First-principles data

* amorphous Ga-Zn-O with Ga:Zn = 5:1, O atom (bonded to 3 Ga; 2.33 Å from the defect) at interstitial H (charge +1; as a hydroxyl; nearest metals Ga at 2.5 Å, Zn at 2.6 Å, Ga at 2.8 Å, Ga at 3.4 Å and Zn at 3.5 Å): r2SCAN meta-GGA (remark: not checked against measurements; a learned potential made the glass; includes a lasting rearrangement of the glass; without the cell's charged background, about 0.2 eV higher per unit of positive charge; with the core hole its sign may differ) initial-state O 1s core-level shift (CLS) from the mean O binding energy in the defect-free film -0.19 eV, initial-state contribution to the O 1s binding energy shift, referenced to the same atom with no defect present 0.15 eV
* SiCl2F adsorbed on Si-terminated ZrSi2(021) (axes c < a < b): rev-vdW-DF2 (remark: this method missed its lab check) energy of formation from HF(g), SiH₄(g), HCl(g) and H₂(g) -3.90 eV
* NH₂ adsorbed on Hf/N-terminated HfN(100), lateral cell area: 1.03 nm²: rev-vdW-DF2 (remark: the program warned about an electronic state) surface work function at 1.0 adsorbates/nm² 2.83 eV, average net Bader charge on each adsorbate at 1.0 nm^-2 -0.66 e, surface work function at 7.8 adsorbates/nm² 2.63 eV, average net Bader charge on each adsorbate at 7.8 nm^-2 -0.62 e, surface work function at 9.7 adsorbates/nm² 2.65 eV, average net Bader charge on each adsorbate at 9.7 nm^-2 -0.60 e
* HfO₂:Al,F (P21/c monoclinic) with 3.12% cation-site Al and 1.56% anion-site F, zero external stress, random alloy modelled by one Hf₃₁AlO₆₃F SQS: r2SCAN meta-GGA tr(ε^S)/3 (static, relative) 17.4, smallest principal component of the clamped static dielectric tensor 14.5, middle eigenvalue of the static dielectric tensor at fixed strain 18.3, largest principal low-frequency dielectric constant, clamped (fixed strain) 19.6
* Nb₂B₃ (niobium boride) (Cmcm, no. 63): r²SCAN + Boltzmann transport (remark: this method missed its lab check) phonon-limited electron mean free path at 295 K along the a axis, calculated as ρλ divided by the phonon-limited resistivity 9.14 nm, phonon-limited electron mean free path at 295 K along the b axis, calculated as ρλ divided by the phonon-limited resistivity 8.85 nm, electron mean free path in the c direction at 295 K, as the ρλ product over the electron-phonon resistivity 9.76 nm, electron mean free path along [100], weighted by contribution to the current, at 295 K 10.1 nm, b-axis electron mean free path at 295 K (current-weighted average) 9.65 nm, current-weighted electron MFP along c at 295 K 10.6 nm
* a-SiCN:H with 39 at.% H (modeled as Si₃₆N₂₂C₂₈H₅₄), reaction Si-H + NH3 → Si-NH2 + H2 of one molecule with one Si-H bond, at one 1.49 Å bond picked for a low product, with the attacked Si bonded to 1 H, 2 N and 1 C, and the leaving H to 1 Si, before the molecule comes: r²SCAN+rVV10 (remark: the glass is a bond-switching model) atoms-in-molecules (AIM) charge on the Si undergoing attack 2.91 e, AIM charge on the departing hydrogen atom -0.68 e
* an intermediate of the gas-phase ligand exchange TaF5 + BH3 → TaHF4 + BH2F, singlet, with both the old and the new bonds: PBE0-D3(BJ)//ωB97X-D3(BJ) (remark: not checked against measurements) enthalpy relative to the separated reactants at 298 K -61.5 kJ/mol
* Cl-covered monoclinic HfO₂(1̄11), 9.2 Cl atoms/nm², ligand transfer Cl* + Zn(C2H5)2 → C2H5* + ZnCl(C2H5), which hands C2H5 to a top Hf atom (originally bonded to 4 O and 3 Cl), A = 1.31 nm² per surface cell: RPBE//r²SCAN+rVV10 (remark: r2SCAN+rVV10 missed its lab check on barriers; a lower path may exist; includes the strain of a crowded layer; the products lie above the transition state; the saddle covers only part of the step) reaction barrier with respect to the adsorbed reactant 1.53 eV, ETS relative to the separated reactants 1.88 eV
* polar orthorhombic (Pca21) ZrO2 with Ce on 6.25% of the cation sites, clamped to the polar phase's (111) plane at 0% biaxial strain, in its own lowest orientation, one quasi-random Zr30Ce2O64 cell: DFT-LDA (remark: not checked against measurements) min(apc, bpc, cpc) 5.048 angstrom, intermediate-length cell edge in the pseudocubic setting 5.063 angstrom, longest pseudocubic lattice constant 5.225 angstrom
* otherwise H-terminated Ge(001)-(2×1), reaction SiH2Cl2(g) → SiH2Cl* + Cl* (dissociative adsorption) at the two atoms of one dimer (bare Ge and bare Ge), lateral cell area of 2.56 nm²: rev-vdW-DF2//r²SCAN+rVV10 (remark: r2SCAN+rVV10 missed its lab check on barriers) activation energy with respect to the adsorbed reactant 0.46 eV, TS energy vs. separated reactants 0.06 eV, activation energy for the back reaction 1.33 eV, energetic span of the reaction path (largest rise from any state to a later one) 0.46 eV
* TiO₂(101) (anatase, clean surface), C atom (in C6H18HfN3; bonded to 3 H and N; one of 6 alike) of the adsorbed product of the step Hf(NMe2)4 → Hf(NMe2)3* + NMe2*, θ = 0.86 nm⁻²: r²SCAN ΔSCF on r²SCAN+rVV10 geometries (remark: not checked against measurements; the product may have lower forms) C 1s BE shift from C attached to 3 H and one N in TDMAHf vapor -0.26 eV, C 1s core-level shift in the initial-state approximation, referenced to C bonded to 3 H and N in gas-phase Hf[N(CH3)2]4 1.04 eV, C 1s BE shift, final-state part (ref. C bonded to 3 H and N in TDMAH gas) -1.30 eV
* SiO₂ on pseudomorphic Si₀.₅Ge₀.₅(001) with the in-plane lattice constant of Si, Si dangling bond (backed by two Si and one Ge, a centre of the Pb family) with B in place of the Si near the interface, Si₀.₅Ge₀.₅ side of interface 1, d = 0.9 Å: HSE06 hybrid DFT (remark: one site in one model; this method missed its lab check) isotropic HFCC (11B) of the atom with the largest spin population, charge state -1 62.5 MHz
* intact Hf–O bond near the amorphous HfO₂/amorphous InGa₃Zn₂O₈ interface, 1.6 Å into the amorphous HfO2 from interface 2, total charge 0, reaction: Hf-O + H2 → Hf-H + H-O: r2SCAN meta-GGA (remark: one path at one site in one model; not checked against measurements) forward activation energy 0.89 eV, barrier height for the reverse reaction 0.31 eV, ΔE = E_final − E_initial 0.59 eV
* amorphous phase of In-Ga-Zn-O with 5:1:6 cation stoichiometry, Zn atom (bonded to 4 O; 3.79 Å from the defect) at an O vacancy holding one H (charge -1; as H on metal; the missing O was bonded to 3 In; nearest metals In at 1.9 Å, In at 2.2 Å, In at 2.4 Å, In at 2.5 Å and Ga at 3.6 Å): r2SCAN meta-GGA (remark: such values missed their lab check; a learned potential made the glass; it may ionize in a larger cell; metals trap two of the electrons, and in HSE06 such forms are almost never as stable as charge +1; includes a lasting rearrangement of the glass) ⁶⁷Zn quadrupolar coupling constant C_Q -14.0 MHz, EFG asymmetry parameter η 0.65
* the reaction Mo((CH3)3CN)2(N(CH3)2)2* → Mo((CH3)3CN)2(CH3NCH2)(N(CH3)2)* + H* on Mo(110) precovered with 3.4 C2H5 per nm², 1.75 nm² cell: harmonic transition-state theory on r²SCAN+rVV10//rev-vdW-DF2 (remark: the same calculation in rev-vdW-DF2 missed its lab check on clean surfaces' barriers; the layer rearranges into a higher form than its reference, and a lower one may exist; may be too fast, as any rise to the separated fragments isn't counted) log10 of the forward rate constant in s⁻¹ at 200 °C 9.2, log10 of the forward rate constant in s⁻¹ at 300 °C 9.9, log10 of the forward rate constant in s⁻¹ at 400 °C 10.4, log10 of the probability of reaction per impinging gas molecule at 300 °C, provided the layer does not block it 0.0
* amorphous In-Zn-O with In:Zn = 1:5, In atom (neighbours O at 2.06, 2.08, 2.10, 2.16 and 2.18 Å; nearest metal Zn at 2.90 Å; 2.93 Å from the defect) at an O vacancy (charge +2; the missing O was bonded to 3 In; nearest metals In at 2.1 Å, In at 2.3 Å, In at 2.9 Å, Zn at 2.9 Å and Zn at 3.1 Å): r²SCAN ΔSCF (remark: not checked against measurements; a learned potential made the glass; includes a lasting rearrangement of the glass; without the cell's charged background, about 0.2 eV higher per unit of positive charge) ΔBE(In 3d) relative to the In mean in the defect-free film -0.44 eV
* elementary step CHCHC* → C₂H₂* + C* on the Mo/N termination of β-Mo₂N(001): RPBE//rev-vdW-DF2 (remark: the surface itself rearranges) transition-state energy relative to the adsorbed reactant 0.68 eV
* the reaction CH3N(CH2)CH3* → CH3N(CH)CH3* + H* on Rh(111): RPBE//rev-vdW-DF2 (remark: not checked against measurements) reaction energy with each species adsorbed separately -0.09 eV
* HF* → F* + H* on Si-terminated Mo₅Si₃(110): RPBE//rev-vdW-DF2 (remark: not checked against measurements) reaction energy with each species adsorbed separately -1.30 eV
* polar orthorhombic (Pca21) HfO2 with uncompensated vacancies on 3.12% of the O sites, (001) film at 0% biaxial strain, Hf32O62 cell, uniform polarization reversal through the tetragonal structure: r²SCAN+rVV10 average displacement of the anions with respect to the cations 0.603 angstrom, path-averaged Z* per anion -1.94 e
* the gas-phase dissociative electron attachment e⁻ + RuBr2(CO) → RuBr2⁻ + CO: ωB97M-V//ωB97X-D3(BJ) (remark: not checked against measurements) thermodynamic threshold (T = 0 K) -1.68 eV
* first intermediate in the aqueous cleavage of the In-O bond of In(OH)2(H2O)-OIn(OH)2(H2O) (a cluster model of In2O3) by HO2⁻ (keeping its O-O bond), 3 further explicit waters, etchant at 1 mol/L, a path on which the metal first binds the new group; at this point: with the bond whole and a new group other than water on the metal: B3LYP-D4/C-PCM In–O(leaving group) distance 2.151 angstrom
* bromine–tungsten neutral-atom pair in isolation, lowest state found, a positive value means W is the positive end of the dipole: scalar-relativistic r²SCAN electric dipole moment μ(r = 0.8 Å) -2.91 D, electric dipole moment μ(r = 0.9 Å) -2.21 D, electric dipole moment μ(r = 1 Å) -1.50 D, electric dipole moment μ(r = 1.1 Å) -2.20 D, electric dipole moment μ(r = 1.2 Å) -1.24 D, electric dipole moment μ(r = 1.3 Å) -0.69 D
* gadolinium–scandium co-doped tetragonal HfO₂ (P42/nmc), on 3.12% and 3.12% of cation sites respectively, with 1.56% of O sites vacant as compensation, zero external stress, random alloy modelled by one Hf₃₀GdScO₆₃ SQS: r2SCAN meta-GGA (remark: not checked against measurements; the tetragonal cell is distorted, and is tetragonal only on average) average ion-clamped dielectric constant ε∞ 4.64
* beta-silicon nitride, Os substituting for Si, total magnetic moment 1 μB for q = -1 and 0 μB for q = -2, metastable configuration at q = -2: DD-r²SCAN (remark: one charge is never the lowest (negative U); a lower electronic state was found; such barriers missed their lab check, and real ones can be far lower) Marcus barrier height for electron trapping at the defect with charge -1 0.24 eV
* Si–N bond-breaking reaction of SiF₃-NHSiH₃ (a cluster representing silicon nitride) with HF and HCl in water, 3 more waters included explicitly, 1 mol dm⁻³ etchant with its components already associated, proceeds associatively: ωB97M-V/C-PCM//B3LYP-D4 (remark: this method missed its lab check) ΔG(TS4) vs. separated reactants (Si-N breaks, H transfer, 25 °C) 26.9 kJ/mol, relative Gibbs energy of the post-reaction complex (25 °C, separated reactants as zero) -57.0 kJ/mol
* α-cristobalite SiO2(101) with 4.9 Cl per nm², aniline adsorbed, 1.63 nm² cell, gas at 10 Pa: transition-state theory on r²SCAN+rVV10 (remark: not checked against measurements) log10 of the equilibrium site occupancy (fraction of sites) by the intact molecule at 250 °C, neglecting reactions -8.9
* P at the coincidence interface of Cu(111) with cubic (3C) SiC(111) terminated by Si, 0.72 nm² of interface per solute atom, surface cell ratio 13:9, relative rotation 13.9°, residual SiC strain -1.4% / -1.4%: DFT (PBEsol) (remark: the same calculation in r2SCAN missed its lab check; an idealized interface, with no sites tried inside the SiC; the conductor would break within itself first) Rice-Wang strengthening energy per solute atom (positive = strengthening, negative = embrittling), solute remaining on the Cu surface -0.10 eV
* amorphous Al2O3 on amorphous SiO2, O atom (bonded to 2 Si at 1.67 to 1.81 Å and 1 Al at 1.89 Å; 4.6 Å from the defect's centre; 0.5 Å into the amorphous Al2O3 from the interface) at an O vacancy (charge +2; 1.7 Å into the amorphous SiO2 from the interface) in a stack: PBEsol ΔSCF on HSE06 geometries (remark: atoms' shifts narrowly missed their lab check; one small model of the interface; atoms move off their sites; not converged with the cell's size) ΔBE(O 1s) vs. the interior mean of defect-free amorphous Al₂O₃ 3.09 eV, initial-state contribution to the O 1s core-level shift relative to the mean line position inside defect-free amorphous Al₂O₃ 2.92 eV, O 1s final-state shift, referenced to the mean peak position in the interior of the pristine amorphous Al₂O₃ 0.17 eV
* titanium mononitride (Fm3̄m, no. 225), close-packed ledge of type B (triangular microfacet) on the (111) surface, N-terminated,, unreconstructed single-layer step, vicinal (221) surface, terrace width 8.6 Å, most stable edge termination in PBEsol at mid-range chemical potentials, lowest-coordinated atom 3-fold N, deficit of 0.67 N atoms per period relative to bulk plus terraces: DFT (PBEsol) (remark: such dipoles came out smaller than the few measured ones) electric dipole moment of one repeat length of step (positive for work function change ΔΦ < 0) 1.524 D
* oxygen vacancy in amorphous In–Ga–O (In:Ga = 3:1), 180-atom cell, configuration 5: HSE06 hybrid DFT (remark: a learned potential made the glass; not checked against measurements; corrected for the glass's own relaxation) long-range migration barrier from the lowest-energy site, charge state +2 1.62 eV
* O vacancy in amorphous Al₂O₃ stack with Pt(111) electrodes, 9.0 angstrom from the electrode's outer atomic plane at interface no. 2, inside non-crystalline Al₂O₃, bonding partners 3 Al, 9.9×10¹³ per square centimetre: HSE06 hybrid DFT (remark: one site in one model; the charge is unsure; run without spin) charge state at the electrode Fermi level 2 e